MoReGa₅Ge (space group Cmmm, orthorhombic); DFT-r2SCAN; spin polarisation of the current, negative for the minority spin 0.0 %
Li₂IrPt (space group P6̄m2, hexagonal); DFT-r2SCAN; spin polarisation of the current, negative for the minority spin 0.0 %
Pt₄Si (space group P4/nmm, tetragonal); DFT-r2SCAN; spin polarisation of the current, negative for the minority spin 0.0 %; lowest plasma frequency of any direction 4.40 eV; highest plasma frequency of any direction 5.69 eV; resistivity times mean free path 11.7 10⁻¹⁶ Ω m²; resistivity times mean free path, along the best axis 10.0 10⁻¹⁶ Ω m²; resistivity times mean free path, along the worst axis 17.3 10⁻¹⁶ Ω m²
Y₂C₂I (space group C2/c, monoclinic); DFT-r2SCAN; spin polarisation of the current, negative for the minority spin 0.0 %; lowest plasma frequency of any direction 0.91 eV; highest plasma frequency of any direction 4.26 eV; resistivity times mean free path 34.6 10⁻¹⁶ Ω m²; resistivity times mean free path, along the best axis 16.5 10⁻¹⁶ Ω m²; resistivity times mean free path, along the worst axis 328.3 10⁻¹⁶ Ω m²
NiAs-type nickel bismuthide (space group P6₃/mmc, hexagonal); r2SCAN+rVV10; spin polarisation of the current, negative for the minority spin 0.0 %; root-mean-square Fermi velocity 6.94 10⁵ m/s; lowest plasma frequency of any direction 5.69 eV; resistivity times mean free path 9.2 10⁻¹⁶ Ω m²; resistivity times mean free path, along the best axis 8.3 10⁻¹⁶ Ω m²; resistivity times mean free path, along the worst axis 11.5 10⁻¹⁶ Ω m²
Ni₂MnGa (space group I4/mmm, tetragonal); DFT-r2SCAN; spin polarisation of the current, negative for the minority spin 60 %
Zr₅RuSn₂ (space group I4/mcm, tetragonal); r2SCAN+rVV10; spin polarisation of the current, negative for the minority spin 11 %; root-mean-square Fermi velocity 2.36 10⁵ m/s; lowest plasma frequency of any direction 1.94 eV; resistivity times mean free path 22.3 10⁻¹⁶ Ω m²; resistivity times mean free path, along the best axis 14.4 10⁻¹⁶ Ω m²; resistivity times mean free path, along the worst axis 30.8 10⁻¹⁶ Ω m²
CaCu4As2 (space group R-3m); r2SCAN+rVV10; spin polarisation of the current, negative for the minority spin 0.0 %; root-mean-square Fermi velocity 6.07 10⁵ m/s; lowest plasma frequency of any direction 3.09 eV; resistivity times mean free path 28.1 10⁻¹⁶ Ω m²; resistivity times mean free path, along the best axis 26.3 10⁻¹⁶ Ω m²; resistivity times mean free path, along the worst axis 32.6 10⁻¹⁶ Ω m²
ThRh₂Ge₂ (space group I4/mmm, tetragonal); DFT-r2SCAN; spin polarisation of the current, negative for the minority spin 0.0 %
YPd2Si2 (space group I4/mmm); DFT-r2SCAN; spin polarisation of the current, negative for the minority spin 0.0 %; lowest plasma frequency of any direction 4.77 eV; highest plasma frequency of any direction 6.96 eV; resistivity times mean free path 11.2 10⁻¹⁶ Ω m²; resistivity times mean free path, along the best axis 7.6 10⁻¹⁶ Ω m²; resistivity times mean free path, along the worst axis 14.7 10⁻¹⁶ Ω m²
Y₈C₃I₉ (space group C2/m, monoclinic); r2SCAN+rVV10; spin polarisation of the current, negative for the minority spin 0.0 %; root-mean-square Fermi velocity 2.62 10⁵ m/s; lowest plasma frequency of any direction 0.34 eV; resistivity times mean free path 79.2 10⁻¹⁶ Ω m²; resistivity times mean free path, along the best axis 31.0 10⁻¹⁶ Ω m²; resistivity times mean free path, along the worst axis 964.1 10⁻¹⁶ Ω m²
ZrNiSi3 (space group Cmmm); DFT-r2SCAN; spin polarisation of the current, negative for the minority spin 0.0 %; lowest plasma frequency of any direction 2.17 eV; highest plasma frequency of any direction 3.76 eV; resistivity times mean free path 28.1 10⁻¹⁶ Ω m²; resistivity times mean free path, along the best axis 21.4 10⁻¹⁶ Ω m²; resistivity times mean free path, along the worst axis 52.7 10⁻¹⁶ Ω m²